r2SCAN+rVV10 predicts that rhombohedral GaSiSe in R-3m has a volume of 23.2 Å³/atom.